DFT results

Task: estimate the LDA on r²SCAN+rVV10 geometries result for a 180° domain wall of (010) orientation in HfO₂ in its polar orthorhombic Pca2_1 structure (biaxially strained by -3% across the polar direction, tetragonal pattern kept, polar layers in register) (remark: not checked against measurements).
Answer: wall energy 543.2 mJ/m² and barrier for rigid one-step wall motion, O staying in its cation tetrahedron 1.9 mJ/m²

Task: estimate the r²SCAN result for the 180° domain wall on (010) in polar orthorhombic (Pca21) ZrO2 (with the tetragonal pattern kept and the polar layers in register, strained across the polar axis by +3% along a and 0% along b) (remark: not checked against measurements).
Answer: wall energy 234.3 mJ/m², barrier for rigid one-step wall motion, O staying in its cation tetrahedron 34.2 mJ/m² and polarisation change across the wall, with oxygen remaining in its cation tetrahedron 86.1 μC/cm²

Q: What does HSE06 on r²SCAN+rVV10 geometries give for the 180° domain wall on (010) in polar orthorhombic (Pca21) Hf0.5Zr0.5O2 (with the tetragonal pattern reversed and the polar layers in register, which is locally Pbca, cations ordered in planes that alternate along c, at +2% biaxial strain across the polar axis) (remark: not checked against measurements)?
A: The wall energy is 47.2 mJ/m² and the barrier for rigid one-step wall motion, O staying in its cation tetrahedron is 455.1 mJ/m².